DFT results

compound & symmetry & functional & lowest optical phonon frequency at Γ (imaginary shown as negative) [cm⁻¹] \\
\hline
LuCoAl2 & Cmcm & GGA-PBEsol & 94.17 \\